Computed values

With ωB97M-V//r2SCAN+rVV10, we obtain for a full inhibitor layer of butanethiol (bound by BuSH + OH* → C4H9S* + H2O) on amorphous SiO$_2$ with 4.1 OH/nm² (1.45 nm² slab cell, inhibitor loading 3.4 molecules/nm²) (remark: r2SCAN+rVV10 missed its lab check on layers' densities and losses; one patch of a glass that a learned potential made; the full layer is unfavourable at 200 °C and 100 Pa; the slab has a lower form; this layer may not form) a mean ΔE$_r$ per molecule of 0.29 eV and a reaction energy of putting back the most weakly held molecule of 0.57 eV. Calculations on a full inhibitor layer of (dimethylamino)trimethylsilane (bound by SiMe3(NMe2) → SiC5H14N* + H*) on bare CoSi2(111), ending in a Si-Co-Si trilayer (1.10 nm² cell, 2.7 molecules per nm²) with rev-vdW-DF2//r2SCAN+rVV10 (remark: r2SCAN+rVV10 missed its lab check on layers' densities and losses) yield a mean ΔE$_r$ per molecule of -0.69 eV and a reaction energy of putting back the most weakly held molecule of -0.52 eV. With optB88-vdW//r2SCAN+rVV10, we obtain for a full inhibitor layer of 2,2,6,6-tetramethyl-3,5-heptanedione (enol) (bound by Hthd → C11H19O2* + ½ H2) on bare W(110) (1.48 nm² cell, 1.3 molecules per nm²) (remark: r2SCAN+rVV10 missed its lab check on layers' densities and losses; this form may be reached only by further steps) a mean ΔE$_r$ per molecule of -3.31 eV and a reaction energy of putting back the most weakly held molecule of -3.38 eV. With r2SCAN+rVV10, we obtain for a full inhibitor layer of 1-hexene (bound by BuCHCH2 → C6H11* + ½ H2) on clean (0001) facet of Ru (1.57 nm² slab cell, inhibitor loading 4.4 molecules/nm²) (remark: this method missed its lab check on layers' densities and losses; the full layer's count is a toss-up) a mean ΔE$_r$ per molecule of -1.49 eV and a reaction energy of putting back the most weakly held molecule of -1.35 eV. With r2SCAN+rVV10, we obtain for a full inhibitor layer of 1,2,4-triazole (bound by triazole + OH* → C2H2N3* + H2O) on amorphous Al2O3 with 7.2 OH per nm² (1.11 nm² cell, 2.7 molecules per nm²) (remark: this method missed its lab check on layers' densities and losses; another form might fill its gaps; one patch of a glass that a learned potential made; sensitive to the site; some protons have moved; the slab has a lower form) a mean ΔE$_r$ per molecule of -0.47 eV and a reaction energy of putting back the most weakly held molecule of -0.34 eV. With r2SCAN+rVV10, we obtain for a full inhibitor layer of aniline (bound by aniline → C6H6N* + ½ H2) on bare NiAl(110) (0.92 nm² cell, 4.3 molecules per nm²) (remark: this method missed its lab check on layers' densities and losses) a mean ΔE$_r$ per molecule of -0.62 eV and a reaction energy of putting back the most weakly held molecule of -0.55 eV. With RPBE//r2SCAN+rVV10, we obtain for a full inhibitor layer of butanal (bound by butanal → C4H7O* + ½ H2) on bare TiN(100) (1.78 nm² cell, 5.6 molecules per nm²) (remark: r2SCAN+rVV10 missed its lab check on layers' densities and losses) a mean ΔE$_r$ per molecule of 0.05 eV and a reaction energy of putting back the most weakly held molecule of 1.36 eV. Calculations on a full inhibitor layer of butanethiol (bound by BuSH + OH* → C4H9S* + H2O) on model ruthenium native oxide, disordered RuO$_2$ on Ru(0001), OH density 3.8 per nm² (1.57 nm² slab cell, inhibitor loading 3.8 molecules/nm²) with optB88-vdW//r2SCAN+rVV10 (remark: r2SCAN+rVV10 missed its lab check on layers' densities and losses; its electronic state is in doubt; one patch of a glass that a learned potential made; sensitive to the site) yield a mean ΔE$_r$ per molecule of -1.31 eV and a reaction energy of putting back the most weakly held molecule of -0.99 eV. With r2SCAN+rVV10, we obtain for a full inhibitor layer of acetic acid (bound by AcOH + NH2* → C2H3O2* + NH3) on amorphous Si$_3$N$_4$ surface with 4.3 NH$_2$ nm⁻² and 4.3 NH nm⁻² (1.16 nm² slab cell, inhibitor loading 4.3 molecules/nm²) (remark: this method missed its lab check on layers' densities and losses; one patch of a glass that a learned potential made; the slab has a lower form) a mean ΔE$_r$ per molecule of -0.56 eV and a reaction energy of putting back the most weakly held molecule of -0.46 eV. With r2SCAN+rVV10, we obtain for a full inhibitor layer of butanal (bound by butanal → C4H8O*) on Cu2O(100) with 5.6 bridging OH per nm² (a model of copper's native oxide) (1.43 nm² cell, 5.6 molecules per nm²) (remark: this method missed its lab check on layers' densities and losses; sensitive to the site; this layer may not form) a mean ΔE$_r$ per molecule of -0.50 eV and a reaction energy of putting back the most weakly held molecule of 0.12 eV. Calculations on a full inhibitor layer of 2,2,6,6-tetramethyl-3,5-heptanedione (enol) (bound by Hthd → C11H19O2* + ½ H2) on clean (110) facet of Mo (1.54 nm² slab cell, inhibitor loading 1.3 molecules/nm²) with r2SCAN+rVV10 (remark: this method missed its lab check on layers' densities and losses) yield a mean ΔE$_r$ per molecule of -3.82 eV and a reaction energy of putting back the most weakly held molecule of -3.82 eV. With r2SCAN+rVV10, we obtain for a full inhibitor layer of ethanol (bound by EtOH + OH* → C2H5O* + H2O) on amorphous HfO2 with 6.7 OH per nm² (1.19 nm² cell, 5.9 molecules per nm²) (remark: this method missed its lab check on layers' densities and losses; one patch of a glass that a learned potential made) a mean ΔE$_r$ per molecule of -0.12 eV and a reaction energy of putting back the most weakly held molecule of 0.05 eV. Calculations on a full inhibitor layer of butanethiol (bound by BuSH + OH* → C4H9S* + H2O) on model native oxide of W: a-WO$_3$, 4.1 OH nm⁻² (1.46 nm² slab cell, inhibitor loading 4.1 molecules/nm²) with r2SCAN+rVV10 (remark: this method missed its lab check on layers' densities and losses; one patch of a glass that a learned potential made; the full layer is unfavourable at 200 °C and 100 Pa; this layer may not form) yield a mean ΔE$_r$ per molecule of 0.17 eV and a reaction energy of putting back the most weakly held molecule of 0.37 eV. Calculations on a full inhibitor layer of butanethiol (bound by BuSH → C4H9S* + ½ H2) on clean (110) facet of Cu (1.08 nm² slab cell, inhibitor loading 5.6 molecules/nm²) with rev-vdW-DF2//r2SCAN+rVV10 (remark: r2SCAN+rVV10 missed its lab check on layers' densities and losses) yield a mean ΔE$_r$ per molecule of -1.57 eV and a reaction energy of putting back the most weakly held molecule of -1.64 eV. Calculations on a full inhibitor layer of aniline (bound by aniline → aniline*) on clean (111) facet of Ir (1.59 nm² slab cell, inhibitor loading 1.3 molecules/nm²) with optB88-vdW//r2SCAN+rVV10 (remark: r2SCAN+rVV10 missed its lab check on layers' densities and losses; one more molecule would fit) yield a mean ΔE$_r$ per molecule of -1.96 eV and a reaction energy of putting back the most weakly held molecule of -1.71 eV. Calculations on a full inhibitor layer of aniline (bound by aniline → C6H6N* + H*) on clean C54-TiSi$_2$(001) surface (1.57 nm² slab cell, inhibitor loading 4.5 molecules/nm²) with optB88-vdW//r2SCAN+rVV10 (remark: r2SCAN+rVV10 missed its lab check on layers' densities and losses; the full layer is bonded otherwise than a lone molecule; the slab has a lower form) yield a mean ΔE$_r$ per molecule of -1.52 eV and a reaction energy of putting back the most weakly held molecule of -1.21 eV. With ωB97M-V//r2SCAN+rVV10, we obtain for a full inhibitor layer of butanethiol (bound by BuSH + OH* → C4H9S* + H2O) on Si(100)-(2×1), with one OH and one H on each dimer, and every OH on the same side of the row (1.18 nm² cell, 3.4 molecules per nm²) (remark: r2SCAN+rVV10 missed its lab check on layers' densities and losses; this layer may not form) a mean ΔE$_r$ per molecule of -0.23 eV and a reaction energy of putting back the most weakly held molecule of -0.21 eV. With ωB97M-V//r2SCAN+rVV10, we obtain for a full inhibitor layer of (dimethylamino)trimethylsilane (bound by SiMe3(NMe2) + H* → SiC3H9* + C2H7N) on amorphous Si$_2$N$_2$O with surface coverages of 1.7 nm⁻² for NH$_2$, 3.4 nm⁻² for OH and 3.4 nm⁻² for NH (1.18 nm² slab cell, inhibitor loading 2.5 molecules/nm²) (remark: r2SCAN+rVV10 missed its lab check on layers' densities and losses; one patch of a glass that a learned potential made; the slab has a lower form) a mean ΔE$_r$ per molecule of -0.83 eV and a reaction energy of putting back the most weakly held molecule of -0.65 eV. Calculations on a full inhibitor layer of (dimethylamino)trimethylsilane (bound by SiMe3(NMe2) + H* → SiC3H9* + C2H7N) on m-ZrO$_2$($\bar{1}$11) hydroxylated with 4.5 bridging OH nm⁻² (1.33 nm² slab cell, inhibitor loading 3.0 molecules/nm²) with r2SCAN+rVV10 (remark: this method missed its lab check on layers' densities and losses) yield a mean ΔE$_r$ per molecule of -1.03 eV and a reaction energy of putting back the most weakly held molecule of -0.95 eV. With optB88-vdW//r2SCAN+rVV10, we obtain for a full inhibitor layer of butylphosphonic acid (bound by BuPO3H2 → PC4H10O3* + H*) on wurtzite CoO(0001) with 5.7 bridging OH per nm² (a model of native cobalt oxide) (1.40 nm² slab cell, inhibitor loading 2.8 molecules/nm²) (remark: r2SCAN+rVV10 missed its lab check on layers' densities and losses; some protons have moved; this method nearly closes the oxide's gap) a mean ΔE$_r$ per molecule of -3.04 eV. Calculations on a full inhibitor layer of butanethiol (bound by BuSH + OH* → C4H9S* + H2O) on amorphous MoO3 with 4.1 OH per nm² (a model of molybdenum's native oxide) (1.46 nm² cell, 4.1 molecules per nm²) with HSE06-D3(BJ)//r2SCAN+rVV10 (remark: r2SCAN+rVV10 missed its lab check on layers' densities and losses; one patch of a glass that a learned potential made; the full layer is unfavourable at 200 °C and 100 Pa; this layer may not form) yield a mean ΔE$_r$ per molecule of -0.29 eV and a reaction energy of putting back the most weakly held molecule of 0.03 eV. Calculations on a full inhibitor layer of ethanol (bound by EtOH + OH* → C2H5O* + H2O) on amorphous Ta2O5 with 4.7 OH per nm² (1.27 nm² cell, 4.7 molecules per nm²) with r2SCAN+rVV10 (remark: this method missed its lab check on layers' densities and losses; one patch of a glass that a learned potential made; the slab has a lower form) yield a mean ΔE$_r$ per molecule of -0.23 eV and a reaction energy of putting back the most weakly held molecule of 0.09 eV. With ωB97M-V//r2SCAN+rVV10, we obtain for a full inhibitor layer of (dimethylamino)trimethylsilane (bound by SiMe3(NMe2) + H* → SiC3H9* + C2H7N) on amorphous InGaZnO4 with 6.9 OH per nm² (1.16 nm² cell, 3.4 molecules per nm²) (remark: r2SCAN+rVV10 missed its lab check on layers' densities and losses; one patch of a glass that a learned potential made; the slab has a lower form) a mean ΔE$_r$ per molecule of -0.96 eV and a reaction energy of putting back the most weakly held molecule of -0.73 eV.